DFT results

NaPd3H (Pm-3m) was studied in r²SCAN, where its mean atomic volume equals 13 Å³/atom.
Within r2SCAN+rVV10, In2Ge3Se2Cl2 (P-3m1) is found to have a ΔH_f of -0.6 eV atom⁻¹.
Within r2SCAN+rVV10, ReAlSi (I4mm) is found to have a mean atomic volume of 13 Å³/atom.
Nb2MoOs (Fm-3m) was studied in isotropic Eliashberg theory in PBEsol, where its isotropic Eliashberg T_c equals 0.0 K.
Within PBEsol with the coupling to phonons, LiLa2Pb (Fm-3m) is found to have a γ of 12.73 mJ/(mol K²).
Within r²SCAN, Li2ZnIn2 (R-3m) is found to have an α_sol (flat surface) of 27 %, a −ε′/ε″ (250 nm) of 2.61, a spectral reflectance at 250 nm of 78 %, a visible light transmission (VLT) at 10 nm film thickness of 16 % and a 250 nm reflectivity contrast between light polarizations of 0 points.
Within the Wannier-Mott model (on r2SCAN's masses and permittivity), KLi2As (Pmmn) is found to have an a_exc (Wannier-Mott) of 16.8 Å and an E_b (Wannier-Mott) of 0.080 eV.
ZnBeGe2N4 (Pc) was studied in r2SCAN+rVV10, where its mass per unit volume equals 5.62 g cm⁻³, its E_hull (compound itself excluded from the hull) equals 22 meV per atom and its cohesive energy (E_coh) equals 4.70 eV atom⁻¹.
Within r²SCAN, RbTlTe3 (Imm2) is found to have a mass per unit volume of 5.92 g cm⁻³, an E_hull (compound itself excluded from the hull) of 20 meV per atom and a cohesive energy (E_coh) of 2.47 eV atom⁻¹.
KCuTe (P63/mmc) was studied in r2SCAN+rVV10, where its ΔH_f equals -0.7 eV atom⁻¹.
CuGa2Si2As5 (C2) was studied in r²SCAN, where its mean atomic volume equals 21 Å³/atom.
Na3AuO (Pm-3m) was studied in r²SCAN, where its electron effective mass m* equals 0.29 m_0.